Formula & Space group & System & Method & Remark & Result \\
\hline
an extra Mo atom in amorphous GeS2 & - & charge 0, mean over cells' lowest sites & PBEsol on r²SCAN geometries & not checked against measurements; a learned potential made the glass; the guest binds to a flaw of the glass in some cells & solution energy referenced to bulk Mo -0.51 eV; solution energy relative to an isolated Mo atom -7.63 eV \\
corundum (aluminum(III) oxide) & - & F$_\text{O}$, M$_{tot}$ = 1 μ_B at q = 0, M$_{tot}$ = 0 μ_B at q = -1 & DD-r²SCAN & one charge is never the lowest (negative U); it has rearranged away from the named sites; one vibration describes it poorly; such values missed their lab check & Huang-Rhys parameter for charge state 0, from the relaxed geometry of charge state -1 70; effective harmonic phonon energy of the q = 0 potential energy curve in the 0/-1 configuration coordinate diagram 37 meV; Huang-Rhys parameter for charge state -1, from the relaxed geometry of charge state 0 47; effective harmonic phonon energy of the q = -1 potential energy curve in the 0/-1 configuration coordinate diagram 38 meV; 0 K emission peak width (FWHM) for capture of a VBM hole by the -1 charge state 0.74 eV \\
amorphous In-Ga-O with In:Ga = 1:2 & - & O atom (bonded to 1 In and 2 Ga; to 2 In and 1 Ga without the defect; 3.91 Å from the defect) at interstitial H (charge -1; as a hydroxyl; nearest metals Ga at 2.3 Å, In at 2.5 Å, In at 2.5 Å, In at 2.8 Å and Ga at 3.1 Å) & LAK on r²SCAN geometries & such values missed their lab check; a learned potential made the glass; metals trap two of the electrons, and in HSE06 such forms are almost never as stable as charge +1; includes a lasting rearrangement of the glass & ¹⁷O quadrupole coupling C_Q (eQV_zz/h) 3.63 MHz \\
orthorhombic hafnium(IV) oxide (HfO$_2$) & Pca2$_1$ & (C$_\text{O}$–Zr$_\text{Hf}$) defect complex, charge -1, spin 1/2, on the O site with 4 Hf at a mean 2.18 Å, about C1 symmetry, nucleus: Hf with 7 O at 2.04 to 2.25 Å, 4.22 Å from the atom with the most spin & hybrid DFT (HSE06) & this charge is never the stable one; the electron may be partly the host's own; the isotropic part lacks core polarization & ¹⁷⁷Hf Fermi contact hyperfine interaction 9.62 MHz; axial part (A∥ − A$_{iso}$)/2 of the ¹⁷⁷Hf hyperfine tensor 0.58 MHz \\
Si2CN4 & Aea2 & Pt on Si's site, with the pure elements as reservoirs & r²SCAN with HSE06 band edges & not checked against measurements & defect formation energy at mid-gap 7.36 eV; lowest-formation-energy charge state at midgap -1 e \\
amorphous Ga$_2$O$_3$ (a-Ga$_2$O$_3$) & - & Ga atom (neighbours O at 1.86, 1.95, 1.97 and 2.09 Å; H at 1.65 Å; nearest metal Ga at 2.95 Å; 1.65 Å from the defect) at an O vacancy holding one H (charge +1; as H on metal; the missing O was bonded to 3 Ga; nearest metals Ga at 1.9 Å, Ga at 2.1 Å, Ga at 2.1 Å, Ga at 3.0 Å and Ga at 3.2 Å) & LAK ΔSCF on r²SCAN geometries & not checked against measurements; a learned potential made the glass; without the cell's charged background, about 0.2 eV higher per unit of positive charge & E$_B$(Ga 2p) − ⟨E$_B$(Ga 2p, defect-free film)⟩ -0.08 eV \\
near-surface outward diffusion of atomic O in the Al-terminated Al$_3$Ti(110) slab & - & 4 O adatoms per cell (5.7 nm⁻²), the most weakly bound one resurfacing from its preferred site at most 2.15 Å deep to its preferred surface site while the rest remain adsorbed & rev-vdW-DF2 & not checked against measurements; a lower minimum on the inner side makes the barrier from there higher; the highest saddle may be that of a move along the surface; the saddle leads to a state with another adatom moved; not the effective barrier, as the route passes a lower minimum that would trap the atom & saddle-point energy relative to the initial site, ZPE not included 0.32 eV \\
wurtzite gallium mononitride & - & (F$_\text{N}$–Zn$_\text{Ga}$) defect complex, in the q = -1 charge state & DFT (r2SCAN) & such values missed their lab check, which had only other elements & Ga 2p XPS binding energy shift from the pristine host (initial-state approximation, one atom 2.3 Å away from the defect center) -0.26 eV; initial-state Ga 2p ΔBE referenced to the defect-free host (1 atom, distance to defect center 2.5 Å, algebraic minimum over 2 nonequivalent sites at that distance) -0.63 eV; Ga 2p BE shift vs. defect-free bulk in the initial-state approximation (single atom 2.5 Å from the defect centre, higher-valued of 2 environments at this distance) 0.11 eV; Ga 2p XPS binding energy shift from the pristine host (initial-state approximation, one atom 3.1 Å away from the defect center) -0.43 eV; Ga 2p XPS binding energy shift from the pristine host (initial-state approximation, one atom 3.3 Å away from the defect center) -0.51 eV; Ga 2p XPS binding energy shift from the pristine host (initial-state approximation, one atom 3.6 Å away from the defect center) -0.28 eV \\
gaseous Ru(C4H6)(CO)2 & - & name: (butadiene)dicarbonylruthenium & binary-encounter-Bethe (BEB) theory on G0W0 levels//ωB97X-D3(BJ) & not checked against measurements & rate coefficient for ionization by electron impact (Maxwell–Boltzmann distribution, k_BT_e = 2 eV) 9.9e-16 m³/s; rate coefficient for ionization by electron impact (Maxwell–Boltzmann distribution, k_BT_e = 3 eV) 6.3e-15 m³/s; rate coefficient for ionization by electron impact (Maxwell–Boltzmann distribution, k_BT_e = 5 eV) 3.5e-14 m³/s; rate coefficient for ionization by electron impact (Maxwell–Boltzmann distribution, k_BT_e = 10 eV) 1.7e-13 m³/s \\
TiSi & Pnma & Ni migration by the vacancy mechanism, on Si's site, paired with a vacancy of Si, axes b < c < a & DFT (r2SCAN) & not checked against measurements; an upper bound; activation energies built on it missed their lab check & activation energy for migration in the [010] direction 2.89 eV; E$_m$ (3D), upper bound 2.99 eV; highest saddle-point energy for solute jumps, relative to the most stable solute–vacancy pair 1.30 eV \\
H-covered Ge(110) surface, apart from the reacting sites & - & reaction GeCl2(g) → GeCl2* (addition to dangling bonds; the Ge atom bridges the two sites) at two bonded surface atoms (bare Ge and bare Ge), surface supercell of 1.36 nm² & rev-vdW-DF2//r²SCAN+rVV10 & not checked against measurements; one of the step's bonds has already formed & energy of adsorption before reaction, with negative values for bound states -0.76 eV \\
attack by H$_2$PO$_4$⁻(aq) on the SiON model cluster Si(NH$_2$)(OH)$_2$-OSiH$_3$ with rupture of the Si–O bond & - & microsolvated by 3 extra waters, 1 mol/L etchant, associative route & r²SCAN-D4/SMD//B3LYP-D4 & this method missed its lab check; the change with temperature is unreliable; probably overstates the barrier, as another protonated group would leave first & log10 k (Eyring, per bond, k in s⁻¹, 80 °C, 1 M etchant) 2.4; log10 k (Eyring, per bond, k in s⁻¹, 160 °C, 1 M etchant) 4.2 \\
α-cristobalite SiO2(101) with 4.9 single silanols per nm² & - & band of the bend of OH bonded to Si (mixed with the Si-O stretch of OH bonded to Si; 2 modes per cell) at the reacting site before the step O-SiMe3* + InMe3 → O-InMe2* + SiMe4 (earlier: SiMe3(NMe2) binds at O-H and loses NMe2 as HNMe2), 1.6 nm² cell & DFT (PBEsol) & not checked against measurements; rough, from few k-points & integrated IR absorption intensity per cell, summed over both in-plane polarisations 160 km/mol \\
diantimony tritelluride (Sb$_2$Te$_3$) & - & PKA on the Te sublattice, tetradymite structure, PKA bonded to 3 Sb, 140-atom supercell at 0 K, r2SCAN+rVV10 lattice constants, recoil direction [-1 0.34 0.66 -0.45], 100° off the nearest bond direction, impact parameter 1.7 Å to the Te atom 3.5 Å ahead & r²SCAN molecular dynamics & not checked against measurements; the damage lies in a narrow window, as a stronger kick left none & threshold displacement energy for any permanent damage 16.4 eV \\
CH$_3$CH$_2$I(ads) → CH$_2$CH$_2$I(ads) + H(ads) on Ru(0001) with 1.3 nm⁻² of preadsorbed 1,5-cyclooctadiene & - & 1.59 nm² cell, cod: 1,5-cyclooctadiene & rev-vdW-DF2 & this method missed its lab check on clean surfaces' barriers; the saddle is mainly another motion than the bond's breaking; a reactant or product has no intact minimum; further bonds break past the saddle & intrinsic activation energy of the surface step, from the adsorbed reactant 0.10 eV \\
amorphous In-Ga-O with In:Ga = 2:1 & - & O atom (neighbours Ga at 1.80 Å (which has 4 O), Ga at 1.82 Å (4 O), In at 2.20 Å (6 O); 2.54 Å from the defect) at an O vacancy (charge +2; the missing O was bonded to 1 In and 2 Ga; nearest metals Ga at 2.6 Å, In at 2.7 Å, In at 2.9 Å, Ga at 2.9 Å and Ga at 3.5 Å) & HSE06 on r²SCAN geometries & such values missed their lab check; a learned potential made the glass; includes a lasting rearrangement of the glass & ¹⁷O quadrupole coupling C_Q (eQV_zz/h) 5.48 MHz; η$_Q$ 0.30 \\
reaction [Bi(C$_2$HO$_4$)(H$_2$O)$_6$]²⁺ ⇌ [Bi(C$_2$O$_4$)(H$_2$O)$_6$]⁺ + H⁺ in aqueous solution & - & ligand, in any protonation state: oxalate & DLPNO-CCSD(T)/CBS//B3LYP-D4 plus ωB97M-V/SMD solvation with no outer waters and a literature proton hydration energy & the same calculation in ωB97M-V/SMD missed its lab check; the method's mean absolute error on like measurements is 4.4 log units & ionisation constant pKa at 25 °C -5.8 \\
Mg6 cluster adsorbed on clean GaAs(110) & - & lowest-energy geometry found, no chemical reaction with the support & HSE06+D3(BJ)//r²SCAN+rVV10 & the same calculation in r2SCAN+rVV10 missed its lab check; the flat form isn't level & island binding energy per atom with respect to well-separated adatoms (> 0 if bound) 0.12 eV; E$_{bind}$ per atom, free-atom reference (positive = stable) 1.73 eV \\
wurtzite-structure ZnO containing 4.17 at.% lithium and 4.17 at.% boron relative to total cations & - & unstressed, one Zn$_{44}$Li$_2$B$_2$O$_{48}$ SQS, +P to −P along the lowest unconstrained path located, 48 f.u. switched & HSE06 on r²SCAN+rVV10 geometries & not checked against measurements & polarization switching barrier 51.2 meV per formula unit \\
Hf$_{0.5}$Zr$_{0.5}$O$_2$:Ba,Ta (6.25 and 12.5 cat%, respectively) in the monoclinic P21/c phase & - & σ = 0, single SQS configuration, Hf$_{13}$Zr$_{13}$Ta$_4$Ba$_2$O$_{64}$ & r²SCAN+rVV10 & the monoclinic phase is strongly distorted & average Bader charge of O -1.33 e \\
cubic wolfram (W) & Im$\bar{3}$m & randomly distributed substitutional Ge on W sites, concentration of 6.0 per 100 host sites & DFT (PBEsol) & - & root mean square deviation (RMSD) of atomic positions from the lattice sites 0.02 Å; greatest principal strain in any simulation cell with respect to the perfect crystal of equal volume, uncertain by ≤2 points 0.1 % \\
4H-carborundum & - & (C$_\text{Si}$–F$_\text{C}$) defect complex, hk configuration, Si(h) and C(k) sites, total magnetic moment 0 μ_B for q = +1 and 1 μ_B for q = 0 & HISS & may be a broken-symmetry spin state; this method missed its lab check & E(0/+1) - E$_{VBM}$ 2.36 eV; E$_{CBM}$ - E(0/+1) 1.32 eV \\
amorphous indium gallium zinc oxide with an atomic ratio of In:Ga:Zn = 1:2:1 & - & O atom (bonded to 2 Ga and 1 Zn; 2.45 Å from the defect) at an O vacancy holding two H (charge 0; as two H on metals; the missing O was bonded to 2 Ga and 1 Zn; nearest metals Zn at 1.7 Å, Ga at 1.9 Å, Ga at 2.1 Å, Ga at 3.1 Å and Zn at 3.3 Å) & HSE06 on r²SCAN geometries & such values missed their lab check; a learned potential made the glass & ¹⁷O quadrupole coupling C_Q (eQV_zz/h) -5.07 MHz \\
hexagonal vanadium(III) nitride (VN) & P$\bar{6}$m2 & F$_\text{i}$, HF and H$_2$ partial pressures of 1 bar each, compound formation neglected & r²SCAN+rVV10 on rescaled r²SCAN geometries & not checked against measurements & log10 of the equilibrium concentration of dissolved F in atoms per host atom at 100 °C -68.8; log10 of the equilibrium concentration of dissolved F in atoms per host atom at 400 °C -40.7; log10 of the equilibrium concentration of dissolved F in atoms per host atom at 800 °C -27.6 \\